Simulation summary

rev-vdW-DF2//r²SCAN+rVV10 run on TiN(100) (clean surface), tricarbonyl(2,3-dimethylbutadiene)ruthenium adsorbed on a full inhibitor layer of 3-hexyne (bound by hexyne → C6H9* + ½ H2; 2.8 per nm²), less one molecule per cell,, 1.78 nm² supercell (remark: not checked against measurements; its electronic state is in doubt; the adsorbed precursor has a lower state, perhaps behind a barrier) finished: energy of molecular adsorption, with negative values meaning bound = -0.76 eV
PBE0-D3(BJ)//ωB97X-D3(BJ) run on gas-phase EI fragmentation ZnHF + e⁻ → [ZnH]⁺ + F + 2e⁻ (remark: not checked against measurements) finished: minimum energy thermochemically required for the reaction at 0 K = 13.23 eV
RPBE on rescaled PBEsol geometries run on Pt (platinum) (Fm-3m), isolated 1.8 nm thick (110) slab, 13-layer slab finished: electronic density of states at the Fermi energy, N(EF) = 2.26 states/(eV atom)
PBE0-D3(BJ) on r²SCAN+rVV10 geometries run on amorphous SiBCN with 8% H (modelled as Si28B24N54C8H10), reaction Si-C + H2O → Si-OH + H-C of one molecule with one Si-C bond, at one 1.81 Å bond picked as typical, with the attacked Si bonded to 2 N and 2 C, and the leaving C to 2 B and 2 Si at angles of 81°, 104° and 132° to the bond (remark: not checked against measurements; the glass is a bond-switching model; this glass's gap and easiest reactions may be those of defects) finished: reactant complex energy with respect to the isolated molecule and the empty glass = -0.70 eV
rev-vdW-DF2//r²SCAN+rVV10 run on methyl-functionalized amorphous SiO2 (model of SiOCH) with 2.8 Si-CH3/nm² and 1.4 OH/nm², CF3COOH adsorbed, 1.45 nm² supercell (remark: not checked against measurements; one patch of a glass that a learned potential made; the slab may have a lower form) finished: energy of molecular adsorption, with negative values meaning bound = -0.76 eV
r2SCAN run on 12.5 cat.% Al + 6.25 cat.% Ge co-doped tetragonal HfO2 (P42/nmc) with compensating O vacancies on 3.12% of O sites, fully relaxed, single Hf26Al4Ge2O62 SQS (remark: the same calculation in r2SCAN+rVV10 missed its lab check; the polar phase is strongly distorted; the tetragonal cell is distorted, and is tetragonal only on average) finished: ΔE relative to the polar Pca2_1 phase = -75.8 meV per formula unit
r²SCAN-D4/SMD//B3LYP-D4 run on OH⁻ attack on a Si(OH)3-OSi(OH)F2 cluster representing SiO2 with Si–O bond rupture in aqueous medium, plus 3 explicit H2O, etchant conc. 1 M, proceeding associatively (remark: this method missed its lab check; the change with temperature is unreliable) finished: log10 k (Eyring, per bond, k in s⁻¹, 80 °C, 1 M etchant) = 3.2
rev-vdW-DF2 run on cyclo[CH2CH2CH2CH2CH2CH2CH2CH2]* on Ru(0001) finished: longest C-C bond length in the adsorbate = 1.54 Å
r²SCAN ΔSCF on r²SCAN+rVV10 geometries run on β-Si3N4(0001) with 6.0 NH2 and 6.0 NH per nm², C atom (in C13H17HfO; bonded to 3 H and C; one of 2 alike) of the adsorbed product of the step N-H* + Hf(MeCp)2Me(OMe) → N-Hf(MeCp)2(OMe)* + CH4, coverage 0.67 per nm² (remark: its lab check passed, but had no case like this; the product may have lower forms) finished: C 1s core ionization energy (relative to the vacuum level of the surface with no adsorbate, calibrated using one experimental peak) = 289.74 eV
a collision-limit estimate on r²SCAN-D4//PBE0-D3(BJ) with Lindemann falloff run on gas-phase reaction CH3C(O)CHCCH2 → CH2CCHCO + CH3 (remark: not checked against measurements) finished: log10(k_max / s⁻¹) at 300 °C in 100 Pa N2, with k_max an upper bound on the rate constant = -11.6
HSE06 run on cristobalite-like germanium diselenide (I-42d), point defect Sb(Se) (remark: not checked against measurements) finished: photoluminescence linewidth at 300 K for recombination of a valence-band hole with the defect in charge state -1 = 0.27 eV
ωB97M-V without VV10//ωB97X-D3(BJ) run on gaseous CrH2, name: chromium dihydride (remark: not checked against measurements) finished: orientationally averaged static electronic polarizability = 6.67 Å3
r²SCAN + a Boltzmann size-effect model run on Ta3AlC2 (P63/mmc), single-crystalline, (10-10) top surface, I ∥ [-12-10], specularity parameter p = 0 at all surfaces (remark: not checked against measurements; its bulk resistivity comes from a calculation that missed its lab check) finished: ρ(295 K) of a square wire, w = h = 5 nm = 142 micro-ohm cm, ρ(295 K) of a square wire, w = h = 10 nm = 84.7 micro-ohm cm, ρ(295 K) of a square wire, w = h = 20 nm = 54.7 micro-ohm cm
r²SCAN + T-matrix and Boltzmann transport run on diamond cubic Si (Fd-3m), Te on Si's site, charge +1, 1 unpaired electron, no free-carrier scattering, 1e20 defects/cm³ (remark: this method missed its lab check on dopants that give free carriers; leaves out scattering by the defect's spin or reorientation; sensitive to a small gap between the defect's levels) finished: lattice thermal conductivity at 300 K with defect scattering from the mass difference only = 73.3 W/(m K), κ_lat at 300 K with the defect modeled as a pure force-constant perturbation = 92.6 W/(m K)
r²SCAN+rVV10 run on EtSH adsorbed on amorphous HfO2 with 6.7 F per nm², molecular adsorption, coverage 0.84 nm⁻² (remark: one small patch, and a learned potential made the glass; the surface is metastable, as it has a lower form) finished: E_def(surface) = 0.21 eV, ΔE_def of the adsorbate = 0.04 eV, adsorbate-surface interaction energy relative to the deformed fragments = -1.43 eV, nonlocal dispersion contribution to the adsorption energy = -0.27 eV
r²SCAN + T-matrix and Boltzmann transport run on ZnInGaO4 (indium gallium zinc oxide) (R3m), point defect Sb(Zn), ordered cell, q = +3, no phonon-electron scattering, n_def = 1e20 cm⁻³, isotropic average (remark: this method missed its lab check on dopants that give free carriers; the real, disordered material conducts heat much less well) finished: lattice thermal conductivity at 300 K with defect scattering from the mass difference only = 22.2 W/(m K)